At the r2SCAN level, SrPd₃Tl₂ intermetallic (space group P6/mmm) shows a total DOS at the Fermi energy calculated with SOC of 0.23 per eV per atom.

At the r2SCAN level, BaMgAuGa₂ intermetallic (space group Imm2) shows a product of resistivity and electron mean free path along the least favourable axis of 19.4 ×10⁻¹⁶ Ω m².

According to HSE06, the lithium silver protactinium sulfide Li₂AgPaS₄ (space group P2/m) has a theoretical energy gap of 1.45 eV.

At the HSE06 level, C₁₂H₁₈F₄O₆ (space group P2₁2₁2) shows a theoretical energy gap of 7.04 eV.

At the GW (G₀W₀@r2SCAN) level, Ga3AlSb4 (space group P-43m) shows a theoretical lowest direct bandgap of 1.12 eV, a QP renormalization factor Z_VBM of 0.77, a quasiparticle weight at the conduction band minimum of 0.78, a theoretical band gap in the presence of spin-orbit coupling of 0.91 eV and a theoretical minimum direct band gap with spin-orbit coupling of 0.91 eV.

At the r2SCAN+rVV10 level, C₄N₄Te (space group P2₁2₁2₁) shows an average electron effective mass of 1.90 m0.

At the r2SCAN level, the scandium zirconium antimonide Sc₂Zr₃Sb₃ (space group P6₃/mcm) shows a net spin moment of 0.00 μB per atom.

At the r2SCAN level, the radium beryllium phosphide RaBe₂P₂ (space group I4/mmm) shows an average electron effective mass of 0.49 m0.